Mn4Ir7Ge6(321) slab (#229)
functional: r2SCAN meta-GGA
surface energy: 1.71 J/m2